Computed values

| crystal | space group | system | functional | calculated band gap [eV] |
|---|---|---|---|---|
| Mg2CuN2 | C2/m | - | HSE06 hybrid DFT | 1.34 |
| La2MgZnN | P4/mmm, tetragonal | external pressure of 4.5 GPa | HISS | 0.00 |
| MgHg2Te3 | Cm, monoclinic | - | HSE06 hybrid DFT | 0.97 |
| SrGeTa2O8 | C2/m, monoclinic | lattice fixed to that of SrGeV2O8 | DSH | 7.73 |